Computed values

AgAlSSe [Cc] | r2SCAN | effective mass of electrons 0.20 mₑ
diantimony tritelluride, two-dimensional structure | PBE | effective mass of electrons 0.10 mₑ